Calculated properties

| Crystal | Theory | Remark | Activation energy including any defect formation (along [1-100]) [eV] | Activation energy including any defect formation (along [11-2-3]) [eV] | Activation energy in the easiest direction minus the bulk's [eV] | Activation energy in the easiest direction minus the bulk's, plus the segregation energy [eV] |
|---|---|---|---|---|---|---|
| Zn transport along the (11-22)/[1-100] symmetric tilt grain boundary in hexagonal close-packed Ru | RPBE | the same calculation in r2SCAN missed its lab check | 3.72 | 3.29 | -1.11 | -1.46 |